Compound	Symmetry	System	Method	Result
MgZnSi2As4	I-4	-	PET-OMat-S (machine-learned potential)	wavenumber of the lowest-lying optical phonon at the Brillouin zone centre (negative if imaginary) 76.04 1/cm
tetragonal Ti3Mo2Co	P4/mmm	-	r²SCAN	wavenumber of the lowest-lying optical phonon at the Brillouin zone centre (negative if imaginary) 82.70 1/cm
ZrSeTe	P-3m1	-	r2SCAN+rVV10	wavenumber of the lowest-lying optical phonon at the Brillouin zone centre (negative if imaginary) 23.69 1/cm
full-Heusler Co2FeSi	-	(001) in-plane biaxial strain of +0.75%	PET-OMat-S (machine-learned potential)	wavenumber of the lowest-lying optical phonon at the Brillouin zone centre (negative if imaginary) 204.8 1/cm
hexagonal Mn2Ge	P63/mmc	-	MACE-MPA-0 (machine-learned potential)	wavenumber of the lowest-lying optical phonon at the Brillouin zone centre (negative if imaginary) -52.05 1/cm
In3AlBi4	P-4m2	-	GGA-PBEsol	wavenumber of the lowest-lying optical phonon at the Brillouin zone centre (negative if imaginary) 19.81 1/cm; average lattice thermal conductivity at room temperature 3.631 W/m·K; κL (⊥ c, 300 K) 3.830 W/m·K; phonon thermal conductivity along the c-axis at room temperature 3.232 W/m·K; isotropic average of the lattice thermal conductivity tensor at room temperature in the absence of isotopic disorder 3.632 W/m·K
tetragonal Zr2VRh	P4/mmm	using the Ta2VRh cell parameters	PET-OMat-S (machine-learned potential)	wavenumber of the lowest-lying optical phonon at the Brillouin zone centre (negative if imaginary) 125.6 1/cm
orthorhombic Ag3Si	Cmmm	-	BEEF-vdW	wavenumber of the lowest-lying optical phonon at the Brillouin zone centre (negative if imaginary) -26.52 1/cm
rhombohedral AgInTe2	R3m	-	HSE	wavenumber of the lowest-lying optical phonon at the Brillouin zone centre (negative if imaginary) 27.70 1/cm
tetragonal PbBiO2Br	I4mm	-	GGA-PBEsol	wavenumber of the lowest-lying optical phonon at the Brillouin zone centre (negative if imaginary) 70.92 1/cm; average lattice thermal conductivity at room temperature 4.116 W/m·K; κL (⊥ c, 300 K) 5.671 W/m·K; phonon thermal conductivity along the c-axis at room temperature 1.007 W/m·K; isotropic average of the lattice thermal conductivity tensor at room temperature in the absence of isotopic disorder 4.130 W/m·K
monoclinic MgHgS2	Cm	-	r²SCAN	wavenumber of the lowest-lying optical phonon at the Brillouin zone centre (negative if imaginary) 58.25 1/cm; average lattice thermal conductivity at room temperature 3.103 W/m·K; isotropic average of the lattice thermal conductivity tensor at room temperature in the absence of isotopic disorder 3.122 W/m·K
rhombohedral HgIn4As4Se	R3m	using the HgIn4As4S cell parameters	GGA-PBEsol	wavenumber of the lowest-lying optical phonon at the Brillouin zone centre (negative if imaginary) 20.40 1/cm
D022 TaAl3	I4/mmm	-0.5% biaxial strain in the (100) plane	GGA-PBEsol	wavenumber of the lowest-lying optical phonon at the Brillouin zone centre (negative if imaginary) 165.2 1/cm
D022 VPd3	-	(001) in-plane biaxial strain of +2%	vdW-DF2	wavenumber of the lowest-lying optical phonon at the Brillouin zone centre (negative if imaginary) 104.4 1/cm
orthorhombic YScN2	Pmmn	(001) in-plane biaxial strain of -0.75%	GGA-PBEsol	wavenumber of the lowest-lying optical phonon at the Brillouin zone centre (negative if imaginary) 154.9 1/cm
tetragonal WMo2Ni	I4/mmm	-	PET-OMat-S (machine-learned potential)	wavenumber of the lowest-lying optical phonon at the Brillouin zone centre (negative if imaginary) 136.2 1/cm